DFT results

| crystal | space group | theory | result |
|---|---|---|---|
| orthorhombic ZrSnS3Se | Pmn21 | r2SCAN+D3(BJ)-ATM | harmonic average of the effective mass of holes over crystal directions 1.017 mₑ |
| tetragonal MnFePd3Ni3 | P4mm | PBEsol | near-Fermi-level density of states (DOS, window half-width ≈ 0.4 eV) 0.872 states/eV per atom; spin polarization near the Fermi level -27.78 %; largest local spin magnetic moment μ_spin 3.461 μB |